According to PBEsol+DMFT, NbGe2 [I4/mmm] (-1.5% biaxial strain in the (001) plane) has a largest lasting magnetic moment of any d shell in the paramagnetic regime of 0.060 μ_B, a largest instantaneous d-shell magnetic moment of 1.728 μ_B and a m*/m_band of 1.072.
According to HSE06, In3Al3P2As4 [P3m1] (+0.75% biaxial strain in the (0001) plane) has a calculated direct gap Eg,dir of 1.354 eV, a hole effective mass mh* harmonically averaged over directions of 0.225 mₑ, an E_strain of 1.264 meV/atom and an average in-plane stress (tensile positive) of 1.067 GPa.